formula & case & method & remark & energy relative to the monoclinic phase [meV per formula unit] \\
\hline
ZrO2 in the antipolar Pbca structure, dual-substituted on the cation sublattice with 12.5% Al and 6.25% Mo & unstressed, disorder represented by a single Zr26Al4Mo2O64 quasirandom cell & PBEsol & not checked against measurements; the monoclinic phase is strongly distorted & 88.8 \\
La/P co-doped tetragonal HfO2 (P42/nmc) with 9.38% La and 9.38% P on the cation sites & unstressed, disorder represented by a single Hf26La3P3O64 quasirandom cell & r2SCAN+rVV10 & this method missed its lab check; the tetragonal cell is distorted, and is tetragonal only on average & -110.2 \\
HfO2 in the antipolar Pbca structure, dual-substituted on the cation sublattice with 9.38% Y and 9.38% P & unstressed, disorder represented by a single Hf26Y3P3O64 quasirandom cell & PBEsol & not checked against measurements & 60.0 \\